First-principles data

DFT-r2SCAN predicts that interstitial H near the interface of SiO2 on the polar faces of 4H-SiC (7.0 Å into the 4H-SiC from interface 2, the C face, (000-1), of 4H-SiC against SiO2, bonded to 1 C + 1 Si at charge +1, bonded to 4 Si at charge -1) (remark: one site in one model; the same calculation in HSE06 missed its lab check) has a defect level (+1/-1) above EV of 4H-SiC of 1.39 eV.